Computed values

DFT-PBEsol run on VW3 in No. 123 finished: aggregate compressional wave velocity VP = 5.324 km/s, transverse elastic wave velocity in the polycrystal = 2.826 km/s, Debye temperature ΘD from the average sound velocity = 381.4 K
DFT-PBEsol run on La3Sc2P4As in No. 71 finished: aggregate compressional wave velocity VP = 5.346 km/s, transverse elastic wave velocity in the polycrystal = 3.055 km/s, Debye temperature ΘD from the average sound velocity = 351.8 K
DFT-PBEsol run on Nb8Cu2AlIn in No. 89 finished: aggregate compressional wave velocity VP = 5.780 km/s, transverse elastic wave velocity in the polycrystal = 3.066 km/s, Debye temperature ΘD from the average sound velocity = 397.7 K
DFT-r2SCAN run on MgLu3O in No. 221 finished: aggregate compressional wave velocity VP = 4.091 km/s, transverse elastic wave velocity in the polycrystal = 2.438 km/s, Debye temperature ΘD from the average sound velocity = 292.8 K